DFT results

Al1 Au2 Ce1 (Fm$\bar{3}$m, #225) was studied in TASK, where its magnetization M equals 0.20 μ_B/atom.
Ta$_4$N$_3$ (I4/mmm, no. 139) was studied in PET-OMat-S (machine-learned potential), where its E$_{form}$ equals -0.95 eV/atom.